According to PBE, a nanosheet of ZrPtS2Se2 (+3.2% biaxial strain in its plane) (remark: doubtful: the k-points may have missed a band edge, or a crossing of bands) has an electron effective mass m* of 0.44 m₀.
At the PBE level, Cs4HgCdTe2 (R-3m) (-2% biaxial strain in the (0001) plane) shows an electron effective mass m* of 0.32 m₀.
At the PBEsol level, TiSiO4 (P2) (-2.4% uniaxial strain along [010]) shows an electron effective mass m* of 1.68 m₀.
According to rVV10, BaPbZr2O6 (Pmm2) (remark: doubtful) has an electron effective mass m* of 0.86 m₀.
According to PBEsol, YAlSi2O7 (C2) has an electron effective mass m* of 0.48 m₀.
At the r2SCAN level, Ba3PbTa2O9 (P6_3/mmc) (remark: doubtful) shows an electron effective mass m* of 1.31 m₀.
At the LDA level, Al4AsSb3 (R3m) shows an electron effective mass m* of 0.12 m₀.
According to LDA, Mg5HgS3Te3 (P3m1) has an electron effective mass m* of 0.17 m₀.
At the PBEsol level, MgZn7O8 (P3m1) (-1% biaxial strain in the (0001) plane) shows an electron effective mass m* of 0.17 m₀.
According to LAK, Cs4CdPb3Br12 (Im-3m) has an electron effective mass m* of 0.32 m₀.
According to PBE+U, Zn2SSe (P3m1) (-0.5% biaxial strain in the (0001) plane) has an electron effective mass m* of 0.16 m₀.
At the r2SCAN level, SrAl2ZrO6 (P4/mmm) shows an electron effective mass m* of 0.65 m₀.